First-principles data

When an O atom (bonded to 2 In and 1 Ga at 1.84 to 2.09 Å) in amorphous InGaZnO4 of low density (5.24 g/cm³) (defect-free, quenched sample 6) is calculated with HSE06 on r2SCAN geometries (remark: such values missed their lab check; a learned potential made the glass), the ¹⁷O quadrupolar coupling constant C_Q is 2.95 MHz.